{"compound": "α-cristobalite SiO2(101) slab with single (Q3) silanols at a coverage of 4.9 nm⁻²", "system": "S atom (in C8H19MoN2S; bonded to H and Mo; accepting an H bond from O) of the adsorbed product of the step O-Mo(NtBu)2(NMe2)* + H2S → O-Mo(NtBu)2(SH)* + HNMe2 (earlier: Mo(NtBu)2(NMe2)2 binds at O-H and loses NMe2 as HNMe2), coverage 0.61 per nm²", "method": "HSE06 ΔSCF on r2SCAN+rVV10 geometries", "remark": "its lab check passed, but had no case like this; the product may have lower forms", "S 2p3/2 binding energy (referenced to the vacuum level of the adsorbate-free surface, calibrated to one measured line) [eV]": 168.19}